Simulation summary

When a film of bcc W(100) on Bi4Si3O12(100) is calculated with r2SCAN+rVV10 with HSE06 band edges (remark: this method failed a lab check: a barrier's change between two metals on one substrate), the electron barrier is 2.19 eV and the hole barrier is 2.65 eV.

We ran r2SCAN+rVV10 with HSE06 band edges on a film of Mg(0001) on hexagonal MoS2(0001) (remark: this method failed a lab check: a barrier's change between two metals on one substrate) and found that its electron barrier is 0.485 eV and its hole barrier is 0.961 eV.

When I41md TaP(101) on P63/mmc WSe2(0001) is calculated with r2SCAN+rVV10 with HSE06 band edges (remark: this method failed a lab check: a barrier's change between two metals on one substrate), the electron barrier is 0.582 eV and the hole barrier is 0.833 eV.

When Pnma Cr3C(011) on Pna21 MgSiN2(010), fit 3 is calculated with r2SCAN+rVV10 with HSE06 band edges (remark: this method failed a lab check: a barrier's change between two metals on one substrate), the electron barrier is 2.50 eV and the hole barrier is 3.09 eV.

When an amorphous Si0.8Ca0.2O1.8/4H-SiC stack is calculated with r2SCAN with hybrid band edges (remark: a learned potential made the glass; this method failed a lab check: barrier for electrons), the electron barrier is 2.67 eV.

We ran r2SCAN+rVV10 with HSE06 band edges on the Mo(111)–1L antimonene interface (remark: the sheet didn't stay whole; this method failed a lab check: a barrier's change between two contacts, against spectra) and found that its electron barrier is 0.934 eV and its hole barrier is 0.536 eV.

We ran r2SCAN+rVV10 with HSE06 band edges on Fm-3m Al(100) on F-43m AlAs(100), fit 2 (remark: this method failed a lab check: a barrier's change between two metals on one substrate) and found that its electron barrier is 0.938 eV and its hole barrier is 1.04 eV. As measured, Al on AlAs has a Schottky barrier for electrons of 0.83 eV (single crystal, film, (100) face, MBE (3x2) surface) and a Schottky barrier for holes of 1.4 eV.

We ran r2SCAN+rVV10 with HSE06 band edges on Al(111) on LiCl(110) (rock salt structure) and found that its electron barrier is 3.72 eV.

We ran r2SCAN+rVV10 with HSE06 band edges on a film of MnBi(10-10) on RbI(110) (remark: this method failed a lab check: a barrier's change between two metals on one substrate) and found that its electron barrier is 1.46 eV and its hole barrier is 3.15 eV.

When P63/mmc Zr3Al3C5(0001) on Cmc21 Si2N2O(010) is calculated with r2SCAN+rVV10 with HSE06 band edges (remark: this method failed a lab check: a barrier's change between two metals on one substrate), the electron barrier is 4.18 eV and the hole barrier is 2.47 eV.

We ran r2SCAN+rVV10 with HSE06 band edges on the IrO2(110)–1L WSSe (Se side down) interface (remark: this method failed a lab check: a barrier's change between two contacts, against spectra) and found that its electron barrier is 1.86 eV and its hole barrier is 0.0652 eV.

We ran r2SCAN+rVV10 with HSE06 band edges on a film of WSi2(110) on CaF2(111) (remark: this method failed a lab check: a barrier's change between two metals on one substrate) and found that its electron barrier is 3.01 eV and its hole barrier is 6.48 eV.

When a film of Al(110) on Ca3GeO(121) is calculated with r2SCAN+rVV10 with HSE06 band edges (remark: this method failed a lab check: a barrier's change between two metals on one substrate), the electron barrier is 0.837 eV and the hole barrier is -0.228 eV.

We ran r2SCAN+rVV10 with HSE06 band edges on a film of ThP(100) on MgSe(100) (remark: this method failed a lab check: a barrier's change between two metals on one substrate) and found that its electron barrier is 0.174 eV and its hole barrier is 2.36 eV.

We ran r2SCAN+rVV10 with HSE06 band edges on a film of ScS(100) on SrO(100) (remark: this method failed a lab check: a barrier's change between two metals on one substrate) and found that its electron barrier is -0.0539 eV and its hole barrier is 4.83 eV.

We ran r2SCAN+rVV10 with HSE06 band edges on a film of SrPd5(10-10) on tetragonal PbTiO3(100) (remark: this method failed a lab check: a barrier's change between two metals on one substrate) and found that its electron barrier is 0.304 eV and its hole barrier is 2.55 eV.

When a film of Ni2Si(001) on PbBr2(100) is calculated with r2SCAN+rVV10 with HSE06 band edges (remark: this method failed a lab check: a barrier's change between two metals on one substrate), the electron barrier is 1.58 eV and the hole barrier is 1.93 eV.

We ran r2SCAN+rVV10 with HSE06 band edges on a film of NbSe2(0001) on SiO2(110) [I-42d] (remark: this method failed a lab check: a barrier's change between two metals on one substrate) and found that its electron barrier is 3.46 eV and its hole barrier is 4.37 eV.

When a film of RuO2(100) on SrCN2(01-12) is calculated with r2SCAN+rVV10 with HSE06 band edges (remark: this method failed a lab check: a barrier's change between two metals on one substrate), the electron barrier is 3.00 eV and the hole barrier is 1.40 eV.

When Ti(0001) bonded to KCl(110) is calculated with r2SCAN+rVV10 with HSE06 band edges, the electron barrier is 1.31 eV.

When Ir(001) on PbWO4(001) (scheelite structure) is calculated with r2SCAN+rVV10 with HSE06 band edges, the electron barrier is 1.88 eV.

We ran r2SCAN+rVV10 with HSE06 band edges on a film of LaBi(100) on AlSb(110) (remark: this method failed a lab check: a barrier's change between two metals on one substrate) and found that its electron barrier is 0.907 eV and its hole barrier is 0.647 eV.

We ran r2SCAN+rVV10 with HSE06 band edges on a film of VNi3(001) on RuSi(100) (remark: this method failed a lab check: a barrier's change between two metals on one substrate) and found that its electron barrier is 0.434 eV and its hole barrier is 0.262 eV.

When the Cu(110)–1L TiS3 interface is calculated with r2SCAN+rVV10 with HSE06 band edges (remark: the sheet didn't stay whole; this method failed a lab check: a barrier's change between two contacts, against spectra), the electron barrier is 0.481 eV and the hole barrier is 0.634 eV.